Simulation summary

Compound & Space group & Functional & Volume [Å³ per atom] \\
\hline
Mg₃AgZn₂ & P4/mmm, no. 123 & r²SCAN & 17.6 \\